Cr$_{3}$Se$_{4}$ in P$\bar{1}$
functional: DFT-PBEsol
density of states within about 0.4 eV of the Fermi level: 0.499 states/eV per atom
largest spin moment on one atom: 2.682 μB
experimental value: Cr3Se4 (C2/m): ordered moment 4 μB (for Cr, 4.2 K, Cr I site)